a ZrO2(100) thin-film capacitor (tetragonal P42/nmc phase, Pt(110) electrodes, short-circuited) (d = 8 cation planes, strain-clamped to the polar phase, pseudocubic (pc) setting, in-plane 4-fold axis along the polar phase's long axis, fcc Pt coherently strained to it, sharp single-domain model) was studied in r2SCAN+rVV10 (remark: not checked against measurements; the electrode is strained by up to 5.3%; an electrode reconstructed; an electrode reconstructed in the reference capacitor), where its energy relative to the same capacitor with the film in the polar phase equals 35 meV per formula unit and its ΔE_interfaces+field relative to the polar capacitor equals 0.02 J/m². a shorted capacitor of tetragonal (P42/nmc) Hf0.5Zr0.5O2 (100) between Ir(110) electrodes (8 cation planes thick, ordered alloy, clamped to the polar phase's lattice, pseudocubic indices, fourfold axis in the plane along the polar phase's long axis, fcc Ir strained to fit the film, abrupt single-domain model) was studied in PBEsol with a finer k-mesh on r2SCAN+rVV10 geometries (remark: not checked against measurements), where its energy relative to the same capacitor with the film in the polar phase equals 50 meV per formula unit. Within spin-polarized r2SCAN+rVV10 on geometries relaxed without spin, a shorted capacitor of tetragonal (P42/nmc) HfO2 (100) between O-ended RuO2(100) electrodes (8 cation planes thick, clamped to the polar phase's lattice, pseudocubic indices, fourfold axis in the plane along the polar phase's long axis, rutile RuO2 strained to fit the film, abrupt single-domain model) (remark: not checked against measurements; the film's middle turned polar; an electrode reconstructed; an energy is sensitive to spin; an electrode reconstructed in the reference capacitor) is found to have an energy relative to the same capacitor with the film in the polar phase of -37 meV per formula unit.